DFT results

r²SCAN+U and HSE06 gives trigonal FeZrSbO6 (No. 149) an elastic constant C11 of 354 GPa, an elastic constant C12 of 158 GPa, an elastic constant C13 of 149 GPa, an elastic constant C33 of 264 GPa, an elastic constant C44 of 134 GPa and an elastic constant C15 of -18.9 GPa.
r2SCAN predicts that orthorhombic NaLa(CO3)2 (No. 26) has an elastic constant C11 of 169 GPa, an elastic constant C12 of 29.2 GPa, an elastic constant C13 of 59.1 GPa, an elastic constant C22 of 131 GPa, an elastic constant C23 of 55.4 GPa and an elastic constant C33 of 105 GPa.
r²SCAN+U and HSE06 predicts that betaI-Li2CoSiO4 has an elastic constant C44 of 50.5 GPa, an elastic constant C55 of 42.0 GPa and an elastic constant C66 of 47.8 GPa.
r2SCAN gives kilchoanite (Ca3Si2O7) an elastic constant C11 of 134 GPa, an elastic constant C12 of 61.2 GPa, an elastic constant C13 of 60.8 GPa, an elastic constant C22 of 169 GPa, an elastic constant C23 of 64.4 GPa and an elastic constant C33 of 154 GPa.
r2SCAN gives monoclinic GaP3O9 (No. 9) an elastic constant C11 of 147 GPa, an elastic constant C12 of 48.0 GPa, an elastic constant C13 of 23.9 GPa, an elastic constant C22 of 158 GPa, an elastic constant C23 of 42.2 GPa and an elastic constant C33 of 112 GPa.
r2SCAN predicts that half-Heusler TiPdSn (F-43m) has an elastic constant C11 of 187 GPa, an elastic constant C12 of 104 GPa and an elastic constant C44 of 63.3 GPa.
r²SCAN+U and HSE06 predicts that monoclinic MgCr2Ge4O12 (No. 5) has an elastic constant C11 of 183 GPa, an elastic constant C12 of 109 GPa, an elastic constant C13 of 119 GPa, an elastic constant C22 of 186 GPa, an elastic constant C23 of 54.8 GPa and an elastic constant C33 of 172 GPa.
r2SCAN predicts that tetragonal SrBi2O4 (No. 80) has an elastic constant C11 of 70.7 GPa, an elastic constant C12 of 32.2 GPa, an elastic constant C13 of 43.9 GPa, an elastic constant C33 of 105 GPa, an elastic constant C44 of 9.7 GPa and an elastic constant C66 of 26.7 GPa.
r²SCAN+rVV10 and r²SCAN gives Sr3LaP3 (P213) an elastic constant C11 of 102 GPa, an elastic constant C12 of 21.0 GPa and an elastic constant C44 of 23.9 GPa.
r2SCAN gives GaAl3N4 (Cm) an elastic constant C46 of -6.6 GPa.
r2SCAN predicts that rhombohedral NaSr3Be3(BO3)3F4 (No. 160) has an elastic constant C11 of 134 GPa, an elastic constant C12 of 64.7 GPa, an elastic constant C13 of 53.7 GPa, an elastic constant C33 of 132 GPa, an elastic constant C44 of 30.8 GPa and an elastic constant C14 of 13.7 GPa.
r2SCAN predicts that orthorhombic Ga5P3Se2S (No. 25) has an elastic constant C11 of 135 GPa, an elastic constant C12 of 15.2 GPa, an elastic constant C13 of 38.9 GPa, an elastic constant C22 of 136 GPa, an elastic constant C23 of 38.9 GPa and an elastic constant C33 of 93.2 GPa.
r²SCAN+rVV10 and r²SCAN gives CdZnTe2 (Cm) an elastic constant C44 of 22.3 GPa, an elastic constant C55 of 19.2 GPa, an elastic constant C66 of 13.7 GPa, an elastic constant C15 of 2.2 GPa, an elastic constant C25 of 5.2 GPa and an elastic constant C35 of -7.7 GPa.
r²SCAN and PBEsol+U predicts that SrCaFe2As2F2 (P4mm) has an elastic constant C11 of 133 GPa, an elastic constant C12 of 39.5 GPa, an elastic constant C13 of 47.3 GPa, an elastic constant C33 of 93.7 GPa, an elastic constant C44 of 44.0 GPa and an elastic constant C66 of 45.1 GPa.
r²SCAN and PBEsol+U gives CrTiVSe4 (Cm) an elastic constant C44 of 50.4 GPa, an elastic constant C55 of 43.7 GPa, an elastic constant C66 of 47.2 GPa, an elastic constant C15 of -10.8 GPa, an elastic constant C25 of 3.4 GPa and an elastic constant C35 of 9.1 GPa.
r2SCAN gives orthorhombic SrPbGeO4 (No. 19) an elastic constant C44 of 38.7 GPa, an elastic constant C55 of 44.1 GPa and an elastic constant C66 of 29.9 GPa.